{"formula": "ScPtSn", "case": "slab model of the (10-10) surface, about 8 Å thick, with Pd for the outermost Pt", "xc": "TM", "N(E) within ~0.2 eV of EF [states/eV per atom]": 0.843}
{"formula": "Ni2Al2Se5", "sg": "P-3m1, no. 164", "xc": "SCAN+rVV10", "remark": "not the ground state; doubtful", "N(E) within ~0.2 eV of EF [states/eV per atom]": 0.383}
{"formula": "MgTi2C (11-20) surface", "sg": "R3m, no. 160", "case": "7.7 Å film", "xc": "DFT (PBEsol)", "N(E) within ~0.2 eV of EF [states/eV per atom]": 0.914}
{"formula": "TaNb5Mo6 (001) surface", "sg": "Immm, no. 71", "case": "20.3 Å film", "xc": "rev-vdW-DF2", "N(E) within ~0.2 eV of EF [states/eV per atom]": 0.723}
{"formula": "AgTeF6 (001) surface", "sg": "Fm-3m, no. 225", "case": "8.6 Å film", "xc": "DFT (PBEsol)", "N(E) within ~0.2 eV of EF [states/eV per atom]": 0.279}
{"formula": "Sc2SbS (001) surface", "sg": "Pnma, no. 62", "case": "19.6 Å film", "xc": "r2SCAN meta-GGA", "N(E) within ~0.2 eV of EF [states/eV per atom]": 0.683}
{"formula": "Au3Sn2Ge2 (001) surface", "sg": "C2/m, no. 12", "case": "12.5 Å film", "xc": "r2SCAN meta-GGA", "remark": "doubtful", "N(E) within ~0.2 eV of EF [states/eV per atom]": 0.416}
{"formula": "VW2Si6", "sg": "I4/mmm, no. 139", "xc": "optB88-vdW", "N(E) within ~0.2 eV of EF [states/eV per atom]": 0.272}
{"formula": "FeCoZn (100) surface", "sg": "I4mm, no. 107", "case": "11.4 Å film", "xc": "HSE06 hybrid DFT", "N(E) within ~0.2 eV of EF [states/eV per atom]": 0.230, "degree of spin polarisation around EF [%]": 5.90, "max. atomic spin moment ms [μB]": 3.311}
{"formula": "YCuPb", "case": "slab model of the (10-10) surface, about 8 Å thick, with Ag for the outermost Cu", "xc": "DFT (PBEsol)", "N(E) within ~0.2 eV of EF [states/eV per atom]": 0.635}
{"formula": "V5Ge (010) surface", "sg": "Cmmm, no. 65", "case": "6.1 Å film", "xc": "r2SCAN-L", "N(E) within ~0.2 eV of EF [states/eV per atom]": 1.701}
{"formula": "TiNbSb (100) surface", "sg": "I4mm, no. 107", "case": "7.0 Å film", "xc": "r2SCAN meta-GGA", "N(E) within ~0.2 eV of EF [states/eV per atom]": 1.179}
{"formula": "CuIn5 (100) surface", "sg": "I4/mcm, no. 140", "case": "7.0 Å film", "xc": "r2SCAN meta-GGA", "N(E) within ~0.2 eV of EF [states/eV per atom]": 0.510}
{"formula": "PdNi2Sn4 (110) surface", "sg": "C2/m, no. 12", "case": "3.9 Å film", "xc": "DFT (PBEsol)", "remark": "doubtful", "N(E) within ~0.2 eV of EF [states/eV per atom]": 0.733}
{"formula": "Sc4CS3 (100) surface", "sg": "I4/mmm, no. 139", "case": "10.1 Å film", "xc": "r2SCAN+D3(BJ)", "N(E) within ~0.2 eV of EF [states/eV per atom]": 0.336}
{"formula": "In2TeSe", "sg": "R-3m", "case": "(11-20) surface, 4.2 Å film", "xc": "DFT-LDA", "N(E) within ~0.2 eV of EF [states/eV per atom]": 0.508}
{"formula": "Na6MgSn2", "sg": "C2/m, no. 12", "xc": "r2SCAN+SOC", "N(E) within ~0.2 eV of EF [states/eV per atom]": 0.055}
{"formula": "Ta3Mo", "case": "slab model of the (100) surface, about 9 Å thick ({110} on the underlying cubic axes), with V for the outermost Mo", "xc": "DFT (PBEsol)", "N(E) within ~0.2 eV of EF [states/eV per atom]": 1.235}
{"formula": "Nb2WTiC4", "sg": "R3m", "case": "(11-20) surface, 4.6 Å film", "xc": "DFT (PBEsol)", "N(E) within ~0.2 eV of EF [states/eV per atom]": 0.523}
{"formula": "Ti2Pt2Pd", "sg": "P4/mbm", "case": "(100) surface, 3.6 Å film", "xc": "HSE06 hybrid DFT", "N(E) within ~0.2 eV of EF [states/eV per atom]": 0.491}
{"formula": "Mg4Cu2Zn (0001) surface", "sg": "R-3m, no. 166", "case": "21.1 Å film", "xc": "r2SCAN meta-GGA", "N(E) within ~0.2 eV of EF [states/eV per atom]": 0.325}
{"formula": "Hf5MoFe4 (110) surface", "sg": "P4/mmm, no. 123", "case": "6.6 Å film", "xc": "r2SCAN meta-GGA", "N(E) within ~0.2 eV of EF [states/eV per atom]": 0.981, "degree of spin polarisation around EF [%]": -35.29, "max. atomic spin moment ms [μB]": 2.472}
{"formula": "CaNi2O5 (100) surface", "sg": "Pmmn, no. 59", "case": "8.9 Å film", "xc": "DFT (PBEsol)", "remark": "doubtful: the cells may be in different spin or electronic states, so their differences needn't come from the stated change", "N(E) within ~0.2 eV of EF [states/eV per atom]": 0.435, "degree of spin polarisation around EF [%]": -17.46, "max. atomic spin moment ms [μB]": 0.567}
{"formula": "Rh4Cu (110) surface", "sg": "I4/m, no. 87", "case": "8.4 Å film", "xc": "HSE06 hybrid DFT", "N(E) within ~0.2 eV of EF [states/eV per atom]": 0.965}
{"formula": "La4N2O (11-20) surface", "sg": "R-3m, no. 166", "case": "5.4 Å film", "xc": "r2SCAN meta-GGA", "N(E) within ~0.2 eV of EF [states/eV per atom]": 0.736}
{"formula": "CrRu3 (0001) surface", "sg": "P6_3/mmc, no. 194", "case": "10.6 Å film", "xc": "r2SCAN+rVV10", "remark": "doubtful", "N(E) within ~0.2 eV of EF [states/eV per atom]": 1.114, "degree of spin polarisation around EF [%]": 11.05, "max. atomic spin moment ms [μB]": 3.167}
{"formula": "Pt5B2", "sg": "C2/c", "case": "(001) surface, 11.4 Å film", "xc": "r2SCAN+SOC", "N(E) within ~0.2 eV of EF [states/eV per atom]": 0.465}
{"formula": "CuGe3As4", "sg": "Pmn21", "case": "(010) surface, 13.3 Å film", "xc": "DFT (PBEsol)", "N(E) within ~0.2 eV of EF [states/eV per atom]": 0.358}
{"formula": "Fe4Ge", "case": "slab model of the (110) surface, about 9 Å thick, with Co for the outermost Fe", "xc": "r2SCAN meta-GGA", "N(E) within ~0.2 eV of EF [states/eV per atom]": 0.597, "degree of spin polarisation around EF [%]": -46.53, "max. atomic spin moment ms [μB]": 2.966}
{"formula": "Ca3Zn2Si4 (110) surface", "sg": "C2/m, no. 12", "case": "7.7 Å film", "xc": "HISS", "N(E) within ~0.2 eV of EF [states/eV per atom]": 0.207}
{"formula": "LaIrPdGa2", "sg": "P4/nmm, no. 129", "xc": "HSE06 hybrid DFT", "N(E) within ~0.2 eV of EF [states/eV per atom]": 0.699}
{"formula": "LaIr2Al2 (100) surface", "sg": "P4/nmm, no. 129", "case": "6.4 Å film", "xc": "optB88-vdW", "N(E) within ~0.2 eV of EF [states/eV per atom]": 0.608}